vdW-DF-cx run on Li9Mg2CoO3 (P-3m1) finished: total magnetic moment per atom = 0.06 μB/atom
PET-OMat-S (machine-learned potential) run on LaY4 (I4/m, #87) finished: shear modulus (VRH average) = 15.73 GPa, Hill-averaged Young's modulus = 40.79 GPa, ΔE relative to R-3m = 8.71 meV/atom, Hill-averaged Poisson ratio = 0.297, polycrystalline longitudinal elastic wave velocity vl = 3.332 km/s, transverse acoustic velocity vT in polycrystalline form = 1.790 km/s
PET-OMat-S (machine-learned potential) run on BaLa2Ir (R-3m, #166) finished: atomic volume = 41.1 Å³/atom
PBEsol run on BaAl2ZrO6 (P21/c, #14), -1.2% biaxial strain in the (001) plane finished: hole eff. mass (directional harmonic avg.) = 1.393 m0, strain energy per atom = 2.339 meV/atom, average in-plane stress (tensile positive) = -2.152 GPa